Simulation summary

[r2SCAN meta-GGA] β-Si3N4 [P63/m], C on Si's site next to Hf on Si's site, charge +1, C1 symmetry: mean separation of the defect's carbon atom from 3 neighbouring nitrogen atoms = 1.372 Å, total magnetic moment (spin contribution) = 1 μ_B